Calculated properties

[DFT-LDA] Zn5HgO6 in C2/m: formation energy = -1.3 eV per atom